{"compound": "CdZnSi2As4", "space_group": "I-4", "system": "+2% biaxial strain in the (100) plane, other dimensions held", "method": "DFT (PBEsol)", "computed Eg (direct) [eV]": 0.586}
{"compound": "Ag2Ga2S3Te", "space_group": "C2", "system": "+3% biaxial strain in the (001) plane", "method": "HSE06 hybrid DFT", "computed VBM–CBM gap [eV]": 1.7}